First-principles data

* TiN(111), with a full layer of O in the places of the next N, and H on one O in three, reaction OH* + H2 → H* + H2O, 0.93 nm² cell, gas at 10 Pa: transition-state theory on r²SCAN+rVV10 (remark: this method missed its lab check on barriers) log10 of the site-normalized net reaction rate in s⁻¹ at 150 °C, with competing channels neglected -28.7, log10 of the site-normalized net reaction rate in s⁻¹ at 250 °C, with competing channels neglected -22.6, log10 of the site-normalized net reaction rate in s⁻¹ at 350 °C, with competing channels neglected -18.6, log10 of the site-normalized net reaction rate in s⁻¹ at 450 °C, with competing channels neglected -15.6
* Cu (111), bare, reaction Hf(NMe2)4 → Hf(NMe2)3* + NMe2* (Hf(NMe2)4 = tetrakis(dimethylamido)hafnium) at a full inhibitor layer of hexafluoroacetylacetone (enol) (bound by Hhfac → C5HO2F6* + ½ H2; 2.7 per nm²), 10 Pa gas pressure, 1.48 nm² cell: transition-state theory on r²SCAN+rVV10 (remark: not checked against measurements; from a constrained structure, not a true saddle; the inhibitors move aside, over an unknown barrier; the product can fall back, so it assumes a further step that takes 1 s; with estimated vibrations) log10 of the site-normalized net reaction rate in s⁻¹ at 150 °C, with competing channels neglected -29.7, log10 of the site-normalized net reaction rate in s⁻¹ at 250 °C, with competing channels neglected -27.5, log10 of the site-normalized net reaction rate in s⁻¹ at 350 °C, with competing channels neglected -26.1
* amorphous HfO2 with 6.7 OH per 100 Å² of surface, reaction [C11H19O2]* + HfCl4 → Cl* + [C11H19O2]HfCl3* at a full inhibitor layer of 2,2,6,6-tetramethyl-3,5-heptanedione (enol) (bound by Hthd + OH* → C11H19O2* + H2O; 1.7 per nm²), 10 Pa gas pressure, 1.19 nm² cell: transition-state theory on r²SCAN+rVV10 (remark: not checked against measurements; an unconfirmed saddle; in the adsorbed product the ligand only bridges to the surface; one patch of a glass that a learned potential made; the product can fall back, so it assumes a further step that takes 1 s; with estimated vibrations) log10 of the site-normalized net reaction rate in s⁻¹ at 150 °C, with competing channels neglected -1.4, log10 of the site-normalized net reaction rate in s⁻¹ at 250 °C, with competing channels neglected -3.7, log10 of the site-normalized net reaction rate in s⁻¹ at 350 °C, with competing channels neglected -5.2
* methylated amorphous SiO2 with 2.8 Si-CH3/nm² and 1.4 OH/nm² (model of SiOCH), reaction C8H18O3P* + H2 → OctPO3H2 + H* at a full inhibitor layer of octylphosphonic acid (bound by OctPO3H2 + OH* → PC8H18O3* + H2O; 0.7 per nm²), 10 Pa gas pressure, 1.45 nm² cell: transition-state theory on ωB97M-V//r²SCAN+rVV10 (remark: r2SCAN+rVV10 missed its lab check on layers' densities and losses; crowded by its periodic images; one patch of a glass that a learned potential made; the slab may have a lower form) log10 of the site-normalized net reaction rate in s⁻¹ at 150 °C, with competing channels neglected -16.4, log10 of the site-normalized net reaction rate in s⁻¹ at 250 °C, with competing channels neglected -12.8, log10 of the site-normalized net reaction rate in s⁻¹ at 350 °C, with competing channels neglected -10.3, log10 of the site-normalized net reaction rate in s⁻¹ at 450 °C, with competing channels neglected -8.4
* bare W(110), reaction SiH3(NiPr2) → SiH3* + NiPr2* (SiH3(NiPr2) = (diisopropylamino)silane), 1.13 nm² cell, gas at 10 Pa: transition-state theory on r²SCAN+rVV10 (remark: this method missed its lab check on sticking probabilities; the product can fall back, so it assumes a further step that takes 1 s; with estimated vibrations) log10 of the site-normalized net reaction rate in s⁻¹ at 150 °C, with competing channels neglected -1.1, log10 of the site-normalized net reaction rate in s⁻¹ at 250 °C, with competing channels neglected -0.8, log10 of the site-normalized net reaction rate in s⁻¹ at 350 °C, with competing channels neglected -0.7, log10 of the site-normalized net reaction rate in s⁻¹ at 450 °C, with competing channels neglected -0.5
* Ru (0001), bare, reaction Hf(NEtMe)4 → Hf(NEtMe)3* + NEtMe* (Hf(NEtMe)4 = tetrakis(ethylmethylamido)hafnium) at a full inhibitor layer of aniline (bound by aniline → C6H6N* + ½ H2; 1.9 per nm²), 10 Pa gas pressure, 1.57 nm² cell: transition-state theory on r²SCAN+rVV10 (remark: not checked against measurements; the product can fall back, so it assumes a further step that takes 1 s; with estimated vibrations) log10 of the site-normalized net reaction rate in s⁻¹ at 150 °C, with competing channels neglected -10.8, log10 of the site-normalized net reaction rate in s⁻¹ at 250 °C, with competing channels neglected -10.1, log10 of the site-normalized net reaction rate in s⁻¹ at 350 °C, with competing channels neglected -10.1
* amorphous Si3N4 with 4.3 NH2 and 4.3 NH per 100 Å² of surface, reaction N-H* + Ti(NMe2)4 → N-Ti(NMe2)3* + HNMe2 (Ti(NMe2)4 = tetrakis(dimethylamido)titanium), 10 Pa gas pressure, 1.16 nm² cell: transition-state theory on ωB97M-V//r²SCAN+rVV10 (remark: r2SCAN+rVV10 missed its lab check on sticking probabilities; its edge-sharing tetrahedra may be unusually reactive; one patch of a glass that a learned potential made; the slab has a lower form) log10 of the site-normalized net reaction rate in s⁻¹ at 150 °C, with competing channels neglected 0.2, log10 of the site-normalized net reaction rate in s⁻¹ at 250 °C, with competing channels neglected -0.7, log10 of the site-normalized net reaction rate in s⁻¹ at 350 °C, with competing channels neglected -1.2, log10 of the site-normalized net reaction rate in s⁻¹ at 450 °C, with competing channels neglected -1.5
* amorphous Ta2O5 with 4.7 OH per nm², reaction O-H* + MoO2Br2 → O-MoO2Br* + HBr, 1.27 nm² cell, gas at 10 Pa: transition-state theory on optB88-vdW//r²SCAN+rVV10 (remark: r2SCAN+rVV10 missed its lab check on sticking probabilities; a lower path may exist; includes a surface proton's move; one patch of a glass that a learned potential made; the product isn't quite the equation's; the slab has a lower form; with estimated vibrations) log10 of the site-normalized net reaction rate in s⁻¹ at 150 °C, with competing channels neglected 4.2, log10 of the site-normalized net reaction rate in s⁻¹ at 250 °C, with competing channels neglected 4.1, log10 of the site-normalized net reaction rate in s⁻¹ at 350 °C, with competing channels neglected 4.1, log10 of the site-normalized net reaction rate in s⁻¹ at 450 °C, with competing channels neglected 4.0